Relaxed structures from a DFT study of an ordered monolayer of the thiol C12H26S (R-SH → RS* + ½ H2, R = dodecyl) on bare Ni(111)

They can include metastable forms, forms that only their symmetry keeps from distorting, and reference structures, such as a clean host or a free molecule. Many lattices were held, and may come from another functional. Learned potentials proposed many of the starting structures, and made any amorphous part.

A slab (24 C, 50 H, 28 Ni and 2 S atoms, net moment 17.1 μB), relaxed in rev-vdW-DF2 with the first 14 atoms held:
104
Lattice="-8.576 -2.122 0 0 -4.244 0 0 0 42" pbc="T T F"
Ni -6.126 -4.951 1
Ni -3.675 -4.951 1
Ni -7.351 -2.829 1
Ni -4.901 -2.829 1
Ni -2.45 -2.829 1
Ni 0 -2.829 1
Ni -1.225 -0.707 1
Ni -7.351 -5.659 3.001
Ni -6.126 -3.537 3.001
Ni -3.675 -3.537 3.001
Ni -1.225 -3.537 3.001
Ni -4.901 -1.415 3.001
Ni -2.45 -1.415 3.001
Ni 0 -1.415 3.001
Ni -7.344 -4.245 5.014
Ni -2.463 -4.242 5.024
Ni -6.122 -2.127 5.008
Ni -3.679 -2.124 5.046
Ni -1.23 -2.13 4.999
Ni -0.013 -0.012 5.008
Ni -4.9 -4.248 5.062
Ni -7.407 -2.855 7.026
Ni -0.004 -2.841 6.974
Ni -1.208 -0.727 7.031
Ni -6.154 -4.965 7.066
Ni -3.68 -4.901 7.096
Ni -4.898 -2.834 7.087
Ni -2.418 -2.847 7.057
S -6.135 -2.15 8.743
S -2.402 -1.318 8.774
H -0.973 -3.733 9.606
H -5.05 -4.511 9.815
C -1.444 -4.6 10.094
C -5.528 -5.42 10.209
H -0.652 -1.048 10.428
H -7.363 -4.419 10.73
H -4.752 -1.819 10.66
H -3.158 -3.521 10.802
C -6.629 -5.099 11.204
C -2.387 -4.198 11.217
H -7.176 -6.019 11.484
H -2.921 -0.848 11.589
H -1.165 -2.602 12.042
H -5.487 -3.526 12.154
C -1.685 -3.513 12.393
C -6.019 -4.45 12.451
H -0.894 -4.179 12.79
H -5.239 -5.124 12.858
H -3.448 -2.487 13.124
H -7.796 -3.442 13.174
C -2.657 -3.154 13.521
C -7.015 -4.125 13.561
H -7.544 -5.048 13.867
H -3.18 -4.071 13.855
H -1.475 -1.565 14.401
H -5.817 -2.569 14.467
C -1.992 -2.488 14.726
C -6.34 -3.494 14.778
H -5.547 -4.176 15.145
H -1.197 -3.154 15.117
H -3.758 -1.481 15.473
H -8.091 -2.493 15.564
C -7.296 -3.175 15.926
C -2.966 -2.155 15.857
H -7.815 -4.1 16.241
H -3.488 -3.078 16.176
H -6.086 -1.618 16.818
H -1.776 -0.582 16.75
C -6.601 -2.546 17.133
C -2.293 -1.508 17.068
H -1.496 -2.182 17.441
H -5.801 -3.227 17.486
H -4.045 -4.746 17.849
H -8.345 -5.797 17.942
C -3.252 -1.185 18.214
C -7.547 -2.238 18.292
H -3.774 -2.11 18.528
H -8.063 -3.167 18.602
H -2.041 -3.874 19.108
H -6.332 -4.932 19.193
C -2.558 -4.802 19.422
C -6.844 -5.864 19.501
H -6.042 -2.304 19.843
H -1.759 -1.24 19.775
H -4.293 -3.797 20.241
H -0.006 -2.755 20.332
C -3.498 -4.488 20.586
C -7.783 -5.566 20.67
H -4.019 -1.169 20.899
H -8.298 -2.253 20.973
H -2.264 -2.951 21.47
H -6.564 -4.028 21.573
C -2.78 -3.876 21.789
C -7.072 -4.961 21.88
H -1.982 -4.566 22.12
H -6.268 -5.647 22.206
H -4.505 -2.868 22.67
H -0.233 -1.857 22.768
C -3.705 -3.568 22.966
C -8.004 -4.675 23.057
H -4.19 -4.483 23.343
H -8.482 -5.599 23.42
H -3.153 -3.11 23.802
H -7.46 -4.224 23.902

A slab (24 C, 50 H, 28 Ni and 2 S atoms, net moment 17.2 μB), relaxed in rev-vdW-DF2 with the first 14 atoms held:
104
Lattice="-8.576 -2.122 0 0 -4.244 0 0 0 42" pbc="T T F"
Ni -6.126 -4.951 1
Ni -3.675 -4.951 1
Ni -7.351 -2.829 1
Ni -4.901 -2.829 1
Ni -2.45 -2.829 1
Ni 0 -2.829 1
Ni -1.225 -0.707 1
Ni -7.351 -5.659 3.001
Ni -6.126 -3.537 3.001
Ni -3.675 -3.537 3.001
Ni -1.225 -3.537 3.001
Ni -4.901 -1.415 3.001
Ni -2.45 -1.415 3.001
Ni 0 -1.415 3.001
Ni -7.354 -4.236 5.014
Ni -4.895 -4.247 5.035
Ni -2.453 -4.241 5.039
Ni -6.126 -2.121 5.013
Ni -3.685 -2.13 5.035
Ni -1.231 -2.123 5.01
Ni -0.004 -0.008 5.03
Ni -8.574 -4.953 6.985
Ni -6.15 -4.935 7.017
Ni -3.714 -4.948 7.057
Ni -4.897 -2.852 7.092
Ni -7.364 -2.816 7.085
Ni -2.442 -2.826 7.053
Ni -1.158 -0.704 7.07
S -2.407 -1.367 8.714
S -6.148 -2.348 8.808
H -7.396 -3.994 10.114
H -1.419 -3.123 10.066
H -5.631 -4.245 10.227
H -3.205 -3.109 10.184
C -2.3 -2.479 10.22
C -6.43 -3.488 10.27
H -1.308 -1.009 11.447
H -7.213 -1.932 11.544
C -2.213 -1.645 11.489
H -3.076 -0.954 11.529
C -6.39 -2.671 11.554
H -5.45 -2.085 11.579
H -1.327 -3.194 12.723
H -5.663 -4.273 12.816
H -7.424 -4.105 12.816
C -6.479 -3.526 12.823
H -3.094 -3.131 12.795
C -2.186 -2.497 12.762
C -2.105 -1.664 14.043
H -1.187 -1.045 14.019
C -6.395 -2.7 14.108
H -5.459 -2.107 14.095
H -7.221 -1.963 14.124
H -2.952 -0.951 14.067
H -1.277 -3.22 15.301
C -2.118 -2.499 15.324
H -5.613 -4.275 15.369
H -7.374 -4.126 15.412
C -6.437 -3.536 15.389
H -3.041 -3.111 15.351
H -5.399 -2.11 16.641
C -2.031 -1.664 16.602
H -1.102 -1.06 16.582
H -2.865 -0.936 16.619
C -6.335 -2.704 16.668
H -7.161 -1.967 16.693
H -5.534 -4.273 17.923
C -6.361 -3.537 17.95
H -1.231 -3.225 17.87
H -2.993 -3.097 17.906
C -2.063 -2.495 17.885
H -7.295 -4.132 17.979
H -1.045 -1.062 19.148
C -6.253 -2.707 19.229
H -5.32 -2.11 19.198
C -1.978 -1.66 19.163
H -2.808 -0.928 19.176
H -7.081 -1.973 19.261
H -1.19 -3.225 20.431
C -2.022 -2.495 20.442
H -5.443 -4.281 20.47
H -7.203 -4.14 20.542
C -6.269 -3.545 20.507
H -2.953 -3.096 20.451
C -1.95 -1.668 21.726
H -1.016 -1.072 21.727
H -2.779 -0.934 21.736
C -6.149 -2.723 21.79
H -5.219 -2.122 21.753
H -6.98 -1.993 21.838
H -5.323 -4.309 22.998
H -1.179 -3.245 22.981
H -2.938 -3.118 22.983
C -2.01 -2.516 22.996
H -7.078 -4.168 23.097
C -6.146 -3.574 23.059
C -6.003 -2.767 24.349
C -1.95 -1.704 24.288
H -5.065 -2.188 24.354
H -1.013 -1.124 24.353
H -2.785 -0.987 24.352
H -6.832 -2.051 24.469
H -5.995 -3.424 25.232
H -2.001 -2.357 25.173

A slab (12 C, 25 H, 16 Ni and 1 S atoms, net moment 10.1 μB), relaxed in rev-vdW-DF2 with the first 8 atoms held:
54
Lattice="-2.4503 4.244 0 -4.9006 0 0 0 0 42" pbc="T T F"
Ni -4.901 1.415 1
Ni -2.45 1.415 1
Ni -6.126 3.537 1
Ni -3.675 3.537 1
Ni -3.675 0.707 3.001
Ni -1.225 0.707 3.001
Ni -4.901 2.829 3.001
Ni -2.45 2.829 3.001
Ni -2.447 0.003 5.035
Ni -0.006 0.002 5.012
Ni -3.676 2.125 5.014
Ni -1.229 2.114 5.022
Ni -4.926 1.403 7.026
Ni -6.135 3.535 6.979
Ni -2.457 1.395 7.094
Ni -3.69 3.564 7.094
S -3.499 2.248 8.792
H -6.218 2.81 9.755
C -2.325 2.679 10.184
H -5.12 0.553 10.298
H -2.326 1.779 10.822
C -2.796 3.909 10.942
H -3.88 3.822 11.154
H -5.847 4.079 12.062
C -6.937 4.089 12.26
H -4.603 2.001 12.357
H -2.23 3.22 12.918
C -4.855 1.132 12.994
H -1.053 1.17 13.136
H -3.071 1.211 14.221
C -4.17 1.273 14.353
H -4.234 3.434 14.449
H -4.442 0.411 14.992
C -4.518 2.57 15.08
H -5.617 2.636 15.203
H -2.75 2.631 16.328
C -3.85 2.697 16.449
H -1.464 0.613 16.558
H -4.133 1.83 17.077
C -4.201 3.989 17.182
H -5.301 4.054 17.299
H -2.439 4.045 18.438
C -3.539 4.106 18.555
H -6.059 2.022 18.686
H -3.823 3.233 19.173
C -1.447 1.146 19.3
H -2.547 1.209 19.411
H -4.593 1.205 20.559
C -0.792 1.252 20.677
H -5.793 3.423 20.857
H -1.068 0.368 21.279
C -6.073 2.524 21.429
H -2.261 2.57 21.602
H -5.576 2.58 22.411

A slab (12 C, 25 H, 16 Ni and 1 S atoms, net moment 9.8 μB), relaxed in rev-vdW-DF2 with the first 8 atoms held:
54
Lattice="-4.9006 0 0 0 -4.244 0 0 0 42" pbc="T T F"
Ni -2.45 -2.829 1
Ni 0 -2.829 1
Ni -3.675 -0.707 1
Ni -1.225 -0.707 1
Ni -3.675 -3.537 3.001
Ni -1.225 -3.537 3.001
Ni -2.45 -1.415 3.001
Ni 0 -1.415 3.001
Ni -4.899 -4.237 5.039
Ni -3.677 -2.117 5.01
Ni -1.223 -2.117 5.008
Ni -2.449 -0.006 5.033
Ni -2.448 -2.84 6.99
Ni -0.002 -2.825 7.048
Ni -3.627 -0.698 7.075
Ni -1.262 -0.697 7.07
S -4.87 -1.39 8.71
H -4.141 -3.349 9.958
H -1.717 -3.465 10.086
C -4.723 -2.457 10.237
C -1.187 -2.81 10.804
H -1.793 -1.89 10.906
H -4.138 -1.846 10.945
H -0.442 -0.171 12.057
C -1.048 -3.496 12.167
H -2.958 -0.273 12.168
C -2.378 -3.845 12.831
H -0.472 -2.838 12.846
H -2.987 -2.927 12.938
H -1.586 -1.169 14.095
C -2.2 -0.255 14.201
H -4.095 -1.3 14.261
H -1.615 -3.819 14.852
C -3.512 -0.605 14.898
H -4.133 -3.937 14.994
H -2.686 -2.138 16.184
C -3.31 -1.229 16.279
H -0.291 -2.294 16.379
H -2.726 -0.529 16.91
C -4.61 -1.583 16.998
H -0.338 -0.676 17.089
H -3.746 -3.087 18.292
C -4.38 -2.184 18.384
H -1.344 -3.275 18.529
H -3.795 -1.469 18.995
C -0.764 -2.544 19.128
H -1.405 -1.646 19.211
H -4.758 -4.007 20.433
C -0.509 -3.118 20.522
H -2.367 -0.001 20.71
H -4.837 -2.382 21.117
C -1.785 -3.494 21.27
H -2.435 -2.616 21.415
H -1.564 -3.915 22.263

A slab (12 C, 25 H, 16 Ni and 1 S atoms, net moment 10.3 μB), relaxed in rev-vdW-DF2 with the first 8 atoms held:
54
Lattice="-2.4503 4.244 0 -4.9006 0 0 0 0 42" pbc="T T F"
Ni -4.901 1.415 1
Ni -2.45 1.415 1
Ni -6.126 3.537 1
Ni -3.675 3.537 1
Ni -3.675 0.707 3.001
Ni -1.225 0.707 3.001
Ni -4.901 2.829 3.001
Ni -2.45 2.829 3.001
Ni -4.904 0.009 5.005
Ni -2.452 0.013 5.009
Ni -3.676 2.121 5.029
Ni -1.226 2.118 5.056
Ni -6.128 3.562 6.986
Ni -3.679 3.572 6.978
Ni -4.916 1.448 7.116
Ni -2.435 1.465 7.131
S -3.69 1.259 8.908
H -3.612 3.676 9.365
C -3.929 2.791 9.947
H -5.018 2.866 10.102
H -2.091 2.669 11.084
C -3.179 2.73 11.272
H -0.767 0.631 11.51
H -3.459 1.818 11.833
C -3.498 3.98 12.099
H -4.595 4.047 12.238
H -6.62 3.987 13.345
C -2.819 4.041 13.468
H -5.354 1.951 13.622
H -3.103 3.153 14.067
C -0.737 1.069 14.231
H -1.839 1.12 14.334
H -3.896 1.142 15.519
C -4.998 1.189 15.614
H -5.106 3.346 15.712
H -0.384 0.317 16.234
C -5.387 2.477 16.339
H -1.59 2.522 16.433
H -3.655 2.58 17.636
C -4.758 2.626 17.724
H -2.408 0.54 17.803
H -5.045 1.762 18.354
C -5.158 3.92 18.428
H -6.263 3.969 18.496
H -3.455 4.037 19.764
C -4.56 4.08 19.827
H -2.213 1.992 19.881
C -2.524 1.138 20.51
H -4.86 3.223 20.46
H -3.628 1.184 20.556
C -1.948 1.296 21.916
H -0.845 1.268 21.9
H -2.251 2.251 22.374
H -2.288 0.483 22.579

A slab (12 C, 25 H, 20 Ni and 1 S atoms, net moment 12.2 μB), relaxed in rev-vdW-DF2 with the first 10 atoms held:
58
Lattice="-6.1257 2.122 0 0 -4.244 0 0 0 42" pbc="T T F"
Ni -2.45 -2.829 1
Ni 0 -2.829 1
Ni -3.675 -0.707 1
Ni -1.225 -0.707 1
Ni -4.901 1.415 1
Ni -1.225 -3.537 3.001
Ni -4.901 -1.415 3.001
Ni -2.45 -1.415 3.001
Ni 0 -1.415 3.001
Ni -3.675 0.707 3.001
Ni -0.005 -4.236 5.039
Ni -3.689 -2.122 5.022
Ni -1.229 -2.116 5.011
Ni -4.907 0.006 5.01
Ni -2.446 -0.001 5.021
Ni -2.459 -2.83 7.002
Ni -0.009 -2.823 7.042
Ni -3.677 -0.707 6.997
Ni -1.297 -0.695 7.072
Ni -4.843 1.428 7.07
S -6.095 0.754 8.693
H -4.011 -1.359 9.587
H -0.303 -3.31 10.1
C -5.787 -0.297 10.203
H -3.694 0.237 10.285
C -4.326 -0.664 10.39
H -0.026 -1.8 11.038
H -2.393 -2.526 11.327
C -4.117 -1.293 11.769
H -1.999 -0.883 11.849
H -4.795 -2.163 11.886
C -2.682 -1.734 12.043
H -4.425 -0.568 12.547
H -0.822 -3.56 13.14
C -2.494 -2.225 13.478
H -0.356 -1.906 13.558
H -3.214 -3.043 13.682
C -1.082 -2.709 13.799
H -2.764 -1.408 14.176
H -5.394 1.862 14.967
C -0.908 -3.119 15.261
H -4.889 -0.726 15.323
H -1.65 0.34 15.511
C -5.632 -1.502 15.597
H -1.152 -2.257 15.911
H -3.83 0.977 16.81
C -5.461 -1.867 17.071
H -3.314 -1.608 17.135
H -0.083 -0.515 17.346
C -4.063 -2.373 17.422
H -5.697 -0.982 17.694
H -2.248 0.119 18.653
C -3.895 -2.716 18.903
H -1.731 -2.463 19.009
C -2.495 -3.225 19.241
H -4.648 0.767 19.185
H -4.125 -1.822 19.511
H -2.398 0.761 20.306

A slab (12 C, 25 H, 20 Ni and 1 S atoms, net moment 12.3 μB), relaxed in rev-vdW-DF2 with the first 10 atoms held:
58
Lattice="-6.1257 2.122 0 0 -4.244 0 0 0 42" pbc="T T F"
Ni -2.45 -2.829 1
Ni 0 -2.829 1
Ni -3.675 -0.707 1
Ni -1.225 -0.707 1
Ni -4.901 1.415 1
Ni -1.225 -3.537 3.001
Ni -4.901 -1.415 3.001
Ni -2.45 -1.415 3.001
Ni 0 -1.415 3.001
Ni -3.675 0.707 3.001
Ni -0.003 -4.241 5.014
Ni -3.682 -2.127 5.017
Ni -1.224 -2.117 5.03
Ni -4.902 0.007 5.021
Ni -2.444 -0.006 5.025
Ni -2.472 -2.827 7.003
Ni -0.001 -2.802 7.03
Ni -3.665 -0.702 7.002
Ni -1.273 -0.716 7.101
Ni -4.872 1.422 7.076
S 0 -0.159 8.745
H -4.062 -0.135 9.721
H -0.364 -2.077 10.183
C -5.849 0.937 10.281
H -3.756 -2.775 10.399
C -4.392 0.57 10.508
H -0.108 -0.547 11.093
H -2.467 -1.262 11.475
C -4.202 -0.04 11.899
H -4.875 -0.913 12.017
H -2.086 0.384 11.999
C -2.767 -0.471 12.188
H -4.521 0.692 12.666
H -0.904 -2.285 13.275
C -2.58 -0.961 13.624
H -0.445 -0.63 13.697
H -3.296 -1.782 13.828
C -1.165 -1.438 13.938
H -2.853 -0.145 14.321
H -5.446 -1.086 15.067
C -0.978 -1.856 15.395
H -4.964 0.571 15.447
H -1.706 -2.654 15.645
C -5.692 -0.221 15.714
H -1.228 -1.002 16.055
H -3.85 -1.974 16.874
C -5.502 -0.61 17.178
H -3.361 -0.312 17.223
H -0.106 -3.521 17.446
C -4.092 -1.096 17.504
H -5.747 0.258 17.82
H -2.224 -2.828 18.685
C -3.9 -1.462 18.976
H -1.742 -1.157 19.053
H -4.629 -2.248 19.253
C -2.483 -1.941 19.287
H -4.144 -0.585 19.604
H -2.363 -2.208 20.348

A slab (12 C, 25 H, 20 Ni and 1 S atoms, net moment 12.3 μB), relaxed in rev-vdW-DF2 with the first 10 atoms held:
58
Lattice="-6.1257 2.122 0 0 -4.244 0 0 0 42" pbc="T T F"
Ni -2.45 -2.829 1
Ni 0 -2.829 1
Ni -3.675 -0.707 1
Ni -1.225 -0.707 1
Ni -4.901 1.415 1
Ni -1.225 -3.537 3.001
Ni -4.901 -1.415 3.001
Ni -2.45 -1.415 3.001
Ni 0 -1.415 3.001
Ni -3.675 0.707 3.001
Ni -3.676 -2.116 5.043
Ni -1.233 -2.126 5.018
Ni -4.896 0.003 5.018
Ni -2.452 0.002 5.018
Ni -6.117 2.118 5.026
Ni -0.019 -2.835 7.003
Ni -1.226 -0.712 7.008
Ni -2.407 -2.822 7.062
Ni -3.676 -0.718 7.071
Ni -4.964 1.428 7.082
S -3.801 0.686 8.722
H -5.33 -0.811 9.85
C -4.55 -0.135 10.236
H -2.973 -1.584 10.381
H -5.022 0.687 10.803
C -3.489 -0.867 11.044
H -1.91 0.617 10.993
C -2.464 0.023 11.746
H -4.016 -1.474 11.807
H -0.939 -1.496 11.926
H -2.988 0.751 12.395
C -1.478 -0.789 12.585
H -6.049 -1.408 12.653
H -2.041 -1.419 13.302
C -0.472 0.062 13.359
H -5.04 0.688 13.489
H -1.015 -3.497 14.037
C -5.601 1.357 14.17
H -4.067 -1.365 14.299
H -0.029 -1.435 14.855
C -4.616 -2.045 14.979
H -3.063 0.698 15.096
H -5.179 -1.385 15.667
C -3.616 -2.876 15.782
H -2.06 -1.378 15.888
H -4.167 0.701 16.471
C -2.623 -2.034 16.58
H -1.084 -3.546 16.741
H -3.178 -1.352 17.251
C -1.639 -2.86 17.408
H -0.11 -1.339 17.497
H -2.203 0.737 18.106
C -0.647 -2.006 18.197
H -5.173 -1.362 18.357
H -1.208 -1.338 18.876
C -5.761 -0.692 19.007
H -5.054 -0.033 19.536
H -0.135 -3.444 19.76
